molybdenum silicide (Mo₃Si) (space group Pm3̄n, no. 223) by RPBE on rescaled r²SCAN geometries (remark: not checked against measurements) => area-normalized bulk ballistic conductance G_bal/A along [111] at 300 K 0.765 ×10¹⁵ S/m²
Ta (space group Im3̄m, no. 229) by PBEsol + non-self-consistent spin-orbit coupling on rescaled r²SCAN geometries (remark: not checked against measurements) => area-normalized bulk ballistic conductance G_bal/A along [101̄] at 300 K 1.80 ×10¹⁵ S/m²
Ir-Al compound IrAl (space group Pm3̄m, no. 221) by RPBE on rescaled r²SCAN geometries (remark: not checked against measurements) => area-normalized bulk ballistic conductance G_bal/A along [101̄] at 300 K 0.321 ×10¹⁵ S/m²
Au (space group Fm-3m) by PBEsol on rescaled r²SCAN geometries (remark: not checked against measurements) => area-normalized bulk ballistic conductance G_bal/A along [101̄] at 300 K 0.918 ×10¹⁵ S/m²